Calculated properties

1. a-Hf0.59Zr0.41O2: r2SCAN+rVV10 (remark: a learned potential made the glass) density 7.826 g/cm3, elastic modulus (E) 148.743 GPa, mean coordination of the cations 6.493, average bond distance 2.118 angstrom, ΔE_form -3.700 eV/atom
2. amorphous Si20Te80: r2SCAN+rVV10 (remark: a learned potential made the glass) isochoric specific heat capacity from harmonic phonons at 100 K 0.170 J g⁻¹ K⁻¹, isochoric specific heat capacity from harmonic phonons at 150 K 0.194 J g⁻¹ K⁻¹, isochoric specific heat capacity from harmonic phonons at 200 K 0.207 J g⁻¹ K⁻¹, isochoric specific heat capacity from harmonic phonons at 250 K 0.215 J g⁻¹ K⁻¹, isochoric specific heat capacity from harmonic phonons at room temperature 0.219 J g⁻¹ K⁻¹, isochoric specific heat capacity from harmonic phonons at 400 K 0.224 J g⁻¹ K⁻¹